Calculated properties

amorphous Si$_3$N$_4$ substrate covered with NH$_2$ at 4.3 per nm² and NH at 4.3 per nm², etch step (*N)SiF3 + HF(g) + H2O(g) → *NH + H2O(g) + SiF4(g) (HF breaking the last Si-N back bond, with H2O as the proton's relay; once the site has reacted with 2 HF), at the Si that starts bonded to F at 1.58, F at 1.58, F at 1.58 and N at 1.67 Å, whose 1.67 Å bond breaks, 1.16 nm² cell by HSE06-D3(BJ)//r²SCAN+rVV10 (remark: not checked against measurements; a proton is already shared or passed in the adsorbed state; one patch of a glass that a learned potential made; one site of one small amorphous model; the surface is metastable, as it has a lower form) => co-adsorption energy of both molecules before reaction (negative if bound) -1.31 eV
amorphous SiO$_2$ surface with 4.1 OH nm⁻², etch step (*O)3SiF + HF(g) + HF(g) → (*O)2SiF2 + *OH + HF(g) (HF breaking the Si-O back bond, with a second HF as the proton's relay), at a site where one Si atom starts bonded to F at 1.59, O at 1.60, O at 1.62, O at 1.63 Å, 1.45 nm² cell by HSE06-D3(BJ)//r²SCAN+rVV10 (remark: not checked against measurements; one patch of a glass that a learned potential made; one site of one small amorphous model; the reference surface relaxed to a lower form; the surface is metastable, as it has a lower form) => co-adsorption energy of both molecules before reaction (negative if bound) -1.15 eV, reaction energy (from the separated reactants to the separated products) -1.01 eV, reaction energy (from the separated reactants to the separated products, at the best site found) -1.54 eV, reaction energy (from the separated reactants to the adsorbed products, before desorption) -1.43 eV